Relaxed structures from a DFT study of Nb on Mo's site beside F on S's site in free-standing monolayer 2H-MoS2

They can include metastable forms and reference structures, such as a clean host or a free molecule. Learned potentials proposed many of the starting structures, and made any amorphous part.

A slab (FMo35NbS71, charge -1, net moment 1 μB), relaxed in rev-vdW-DF2:
108
Lattice="19.0201 0 0 -9.5101 16.4719 0 0 0 19" pbc="T T F"
S 3.226 1.821 7.885
S 0.001 1.867 7.919
S 1.604 4.636 7.874
S 4.772 4.587 7.943
S 3.179 7.347 7.945
S 6.365 1.826 7.952
S 9.517 1.829 7.974
S 12.678 1.832 7.977
S 15.842 1.844 7.965
S -1.612 4.553 7.96
S 7.937 4.579 7.97
S 11.1 4.579 7.985
S 14.262 4.579 7.987
S -3.174 7.312 7.985
S -0.009 7.327 7.956
S 6.348 7.332 7.969
S 9.516 7.327 7.987
S 12.681 7.323 7.993
S -4.755 10.062 7.99
S -1.59 10.064 7.977
S 1.581 10.072 7.966
S 4.756 10.074 7.972
S 7.928 10.073 7.985
S 11.096 10.07 7.993
S -6.341 12.806 7.985
S -3.17 12.804 7.979
S -0.002 12.808 7.974
S 3.166 12.811 7.972
S 6.336 12.808 7.977
S 9.51 12.814 7.992
S -7.928 15.539 7.95
S -4.746 15.546 7.961
S -1.579 15.549 7.969
S 7.91 15.538 7.953
S 1.581 15.553 7.972
S 4.742 15.553 7.968
Mo 1.65 2.795 9.369
Nb -0.014 0.028 9.536
Mo 3.174 0.013 9.507
Mo 6.346 0 9.527
Mo 15.834 0.007 9.528
Mo 4.766 2.743 9.496
Mo 7.928 2.745 9.535
Mo 11.095 2.745 9.547
Mo 14.26 2.745 9.547
Mo 17.433 2.732 9.516
Mo 0.005 5.474 9.497
Mo 3.171 5.508 9.492
Mo 6.344 5.495 9.526
Mo 9.511 5.492 9.549
Mo -1.583 8.232 9.541
Mo 1.586 8.235 9.522
Mo 4.753 8.241 9.532
Mo 7.925 8.24 9.548
Mo -0.001 10.978 9.541
Mo 3.165 10.981 9.539
Mo 6.333 10.982 9.547
Mo -4.751 13.726 9.543
Mo -1.584 13.724 9.542
Mo 1.582 13.724 9.541
Mo 4.748 13.725 9.541
Mo 7.911 13.721 9.549
Mo -0.001 16.469 9.54
Mo 3.163 16.469 9.54
Mo -3.164 5.48 9.554
Mo 12.681 5.491 9.558
Mo -4.751 8.232 9.558
Mo 11.097 8.239 9.559
Mo -6.336 10.981 9.558
Mo -3.167 10.979 9.551
Mo 9.509 10.986 9.558
Mo -7.921 13.728 9.553
F -0.237 1.724 10.859
S 3.115 1.854 11.034
S 1.582 4.523 11.034
S 6.327 1.833 11.09
S 9.505 1.828 11.108
S 12.678 1.824 11.112
S 15.861 1.831 11.095
S -1.548 4.545 11.092
S 4.742 4.572 11.067
S 7.916 4.575 11.104
S 11.092 4.573 11.119
S 14.269 4.57 11.121
S -3.157 7.312 11.118
S 0.01 7.293 11.083
S 3.164 7.31 11.088
S 6.332 7.317 11.103
S 9.505 7.321 11.119
S 12.682 7.321 11.126
S -4.748 10.065 11.124
S -1.578 10.059 11.113
S 1.583 10.055 11.102
S 4.746 10.063 11.109
S 7.919 10.069 11.119
S 11.095 10.072 11.126
S -6.335 12.819 11.119
S -3.168 12.815 11.114
S -0.001 12.808 11.109
S 3.165 12.809 11.109
S 6.328 12.81 11.116
S 9.507 12.824 11.118
S -7.905 15.582 11.117
S -4.762 15.575 11.09
S -1.59 15.558 11.105
S 1.581 15.553 11.109
S 4.75 15.56 11.104
S 7.892 15.557 11.124

A slab (FMo35NbS71, charge -2, net moment 2 μB), relaxed in rev-vdW-DF2:
108
Lattice="19.0201 0 0 -9.5101 16.4719 0 0 0 19" pbc="T T F"
S 15.793 1.82 7.885
S -0.003 1.868 7.917
S -1.606 4.631 7.878
S 1.606 4.562 7.95
S 14.247 4.583 7.944
S -3.18 7.343 7.948
S 7.927 15.541 7.948
S 3.176 1.839 7.961
S 6.341 1.831 7.974
S 9.501 1.828 7.972
S 12.655 1.825 7.952
S 4.756 4.576 7.986
S 7.921 4.579 7.982
S 11.082 4.578 7.971
S 0.006 7.327 7.954
S 3.174 7.312 7.982
S 6.338 7.321 7.989
S 9.504 7.325 7.984
S 12.671 7.329 7.97
S -4.758 10.071 7.972
S -1.583 10.073 7.964
S 1.588 10.065 7.975
S 4.754 10.061 7.986
S 7.922 10.069 7.99
S 11.088 10.073 7.984
S -6.337 12.808 7.976
S -3.169 12.811 7.97
S 0.001 12.807 7.972
S 3.168 12.804 7.976
S 6.34 12.807 7.982
S 9.508 12.813 7.989
S -7.913 15.537 7.952
S 4.745 15.545 7.96
S -4.746 15.553 7.965
S -1.582 15.553 7.97
S 1.577 15.55 7.966
Mo 17.365 2.787 9.375
Nb 0.013 0.024 9.536
Mo 3.184 0.002 9.527
Mo 15.845 0.014 9.504
Mo 1.586 2.746 9.501
Mo 4.755 2.737 9.54
Mo 7.924 2.746 9.544
Mo 11.088 2.742 9.532
Mo 14.253 2.741 9.495
Mo -3.173 5.501 9.493
Mo -0.004 5.475 9.494
Mo 3.157 5.478 9.547
Mo 9.507 5.491 9.545
Mo 12.677 5.492 9.525
Mo -4.755 8.236 9.53
Mo -1.585 8.237 9.52
Mo 1.579 8.23 9.536
Mo 11.094 8.241 9.545
Mo -6.338 10.982 9.543
Mo -3.166 10.981 9.535
Mo -0.002 10.978 9.537
Mo 3.168 10.978 9.547
Mo -7.916 13.718 9.547
Mo -4.748 13.727 9.538
Mo -1.585 13.722 9.536
Mo 1.584 13.725 9.538
Mo 4.749 13.725 9.539
Mo 7.92 13.729 9.549
Mo -3.166 16.467 9.536
Mo 0 16.468 9.536
Mo 3.162 16.469 9.525
Mo 6.339 5.489 9.551
Mo 4.752 8.233 9.553
Mo 7.921 8.237 9.554
Mo 6.332 10.98 9.553
Mo 9.508 10.986 9.553
F 0.216 1.712 10.858
S 15.9 1.85 11.036
S -1.577 4.524 11.036
S 3.146 1.832 11.085
S 6.339 1.823 11.107
S 9.512 1.825 11.104
S 12.691 1.831 11.087
S 1.546 4.546 11.087
S 4.747 4.565 11.11
S 7.926 4.573 11.114
S 11.101 4.573 11.1
S 14.276 4.568 11.066
S -3.164 7.308 11.083
S -0.011 7.293 11.078
S 3.157 7.312 11.11
S 6.336 7.318 11.12
S 9.512 7.32 11.114
S 12.686 7.316 11.099
S -4.749 10.06 11.102
S -1.585 10.057 11.097
S 1.577 10.059 11.106
S 4.747 10.064 11.118
S 7.923 10.071 11.119
S 11.098 10.07 11.113
S -6.329 12.81 11.109
S -3.167 12.809 11.104
S -0.001 12.807 11.103
S 3.167 12.814 11.108
S 6.333 12.818 11.113
S 9.51 12.822 11.114
S -7.895 15.555 11.122
S -4.752 15.559 11.1
S -1.583 15.553 11.103
S 1.587 15.558 11.1
S 4.76 15.572 11.085
S 7.902 15.58 11.114
